Task: estimate the optPBE-vdW result for In4Ta4CO15 (space group P1).
Answer: calculated largest energy gap near the Fermi level 0.813 eV and calculated gap between the highest occupied and lowest unoccupied levels 0.813 eV

Q: What does r2SCAN give for Cu_{Ni} in Fe₇Ni (space group P4/mmm) (1 out of 4)?
A: The mean density of states in a window of roughly ±0.4 eV centred on EF is 0.810 states/eV per atom, the degree of spin polarisation around EF is -64.78 %, the total spin moment per cell is 75.43 μB and the largest atomic spin magnetic moment is 2.663 μB.

Q: What does PET-MAD-S 1.6 (machine-learned potential) give for Zn_{In} (site 4 of 5) in In₅AlAs₃Sb₃ (space group Pm) (1 out of 10)?
A: The ΔE_sub is 0.4 eV.

Q: What does PBEsol give for Si substituting for N in InGaNAs (space group Pmc21) (1 in 8) (remark: doubtful: the moment doesn't fit the electron count, so bands are partly filled on this k-mesh)?
A: The total spin moment per cell is 0.613 μB and the largest atomic spin magnetic moment is 0.094 μB.